Within rev-vdW-DF2, the loss of one Cl atom from adsorbed RuCl4 to the Ru(0001) surface, leaving RuCl3* and Cl*, at an aluminum precoverage of 13.8 atoms per nm² (supercell area of 1.02 nm²) (remark: further bonds break past the saddle) is found to have a Ru-Cl distance in the transition state (breaking bond) of 2.76 Å, a magnitude of the transition state's imaginary frequency (rigid slab) of 172 cm-1 and a zero-point correction to the forward barrier of -0.03 eV.